[ωB97M-V//ωB97X-D3(BJ)] gas-phase dissociative electron attachment e⁻ + BMe2Cl → BMeCl + CH3⁻ (remark: not checked against measurements): thermodynamic threshold (T = 0 K) = 4.50 eV
[B2GP-PLYP-D3(BJ)//ωB97X-D3(BJ)] formation of the SiHFI⁺/F⁻ ion pair in electron collisions with free SiHF₂I molecules (remark: not checked against measurements): thermodynamic threshold (T = 0 K) = 10.93 eV
[B2GP-PLYP-D3(BJ)//ωB97X-D3(BJ)] the gas-phase dissociative electron attachment e⁻ + FeCpMe(CO) → FeMe(CO)⁻ + Cp (remark: not checked against measurements): thermodynamic threshold (T = 0 K) = 2.62 eV
[ωB97M-V//ωB97X-D3(BJ)] gas-phase DI channel e⁻ + CH₃CHF₂ → 2e⁻ + CH₃CHF⁺ + F, parent molecule: 1,1-difluoroethane: thermodynamic threshold (T = 0 K) = 12.95 eV
[r2SCAN-D4//ωB97X-D3(BJ)] the gas-phase dissociative ionization e⁻ + SOBr2 → SBr2⁺ + O + 2 e⁻ (remark: not checked against measurements): thermodynamic threshold (T = 0 K) = 13.44 eV
[PBE0-D3(BJ)//ωB97X-D3(BJ)] formation of the Re(NH₂)⁺/O⁻ ion pair in electron collisions with free ReO(NH₂) molecules (remark: not checked against measurements): thermodynamic threshold (T = 0 K) = 12.34 eV
[r2SCAN-D4//ωB97X-D3(BJ)] gas-phase dissociative ionization e⁻ + AcOEt → OAc + C2H5⁺ + 2 e⁻, parent molecule: ethyl acetate: thermodynamic threshold (T = 0 K) = 11.53 eV
[r2SCAN-D4//ωB97X-D3(BJ)] gas-phase dissociative ionization e⁻ + Zr(NH2)(NMe2)2 → Zr(NMe2)2⁺ + NH2 + 2 e⁻ (remark: not checked against measurements): thermodynamic threshold (T = 0 K) = 9.74 eV
[ωB97M-V//ωB97X-D3(BJ)] the gas-phase dissociative electron attachment e⁻ + CH3CF2CH3 → CH3CF2⁻ + CH3, parent molecule: 2,2-difluoropropane (remark: not checked against measurements): thermodynamic threshold (T = 0 K) = 3.34 eV
[CCSD(T)//ωB97X-D3(BJ)] gas-phase DI process e⁻ + TaCl(OH) → 2e⁻ + TaCl⁺ + OH (remark: not checked against measurements; a ground state's spin is unsure): thermodynamic threshold (T = 0 K) = 13.11 eV
[B2GP-PLYP-D3(BJ)//ωB97X-D3(BJ)] gas-phase dissociative ionization e⁻ + La(iPr-fmd)2 → La(iPr-fmd)⁺ (rearranged) + iPr-fmd + 2 e⁻, iPr-fmd: N,N'-diisopropylformamidinato (remark: not checked against measurements): thermodynamic threshold (T = 0 K) = 9.45 eV
[ωB97M-V//ωB97X-D3(BJ)] gas-phase DI process e⁻ + Ca(OH)₂ → 2e⁻ + Ca(OH)⁺ + OH (remark: not checked against measurements): thermodynamic threshold (T = 0 K) = 10.05 eV
[r2SCAN-D4//ωB97X-D3(BJ)] gas-phase DEA reaction BiH₂ + e⁻ → BiH + H⁻ (remark: not checked against measurements): thermodynamic threshold (T = 0 K) = 1.44 eV
[PBE0-D3(BJ)//ωB97X-D3(BJ)] gas-phase dissociative electron attachment e⁻ + SnMe3(NHMe) → SnMe3 + NHMe⁻ (remark: not checked against measurements): thermodynamic threshold (T = 0 K) = 2.55 eV
[r2SCAN-D4//ωB97X-D3(BJ)] gas-phase dissociative ionization e⁻ + F2 → F⁺ + F + 2 e⁻, parent molecule: fluorine: thermodynamic threshold (T = 0 K) = 19.12 eV
[PBE0-D3(BJ)//ωB97X-D3(BJ)] gas-phase dissociative ionization e⁻ + BuPO3H2 → CH3CH2CH2CH2PO2OH + H⁺ + 2 e⁻, parent molecule: butylphosphonic acid (remark: not checked against measurements): thermodynamic threshold (T = 0 K) = 18.23 eV